(0001) surface of β-Si₃N₄ bearing 6.0 NH₂ and 6.0 NH per square nanometer, band of the antisymmetric N-H stretch of weakly hydrogen-bonded NH2 bonded to Si (3 modes per cell) at the reacting site before the step N-H* + Hf(OMe)4 → N-Hf(OMe)3* + MeOH, 1.5 nm² per periodic cell; r2SCAN+rVV10 (remark: such values missed their lab check in r2SCAN+rVV10; rough for a hydrogen-bonded group); anharmonic vibrational frequency in the Morse approximation 3442 1/cm
the reaction CH3C(CH2)(O)C(CH)CH2* → CH3C(CH)(O)C(CH)CH2* + H* on Ru(10-11); r2SCAN+rVV10//rev-vdW-DF2 (remark: not checked against measurements); ΔE of reaction with adsorbates at infinite separation -0.04 eV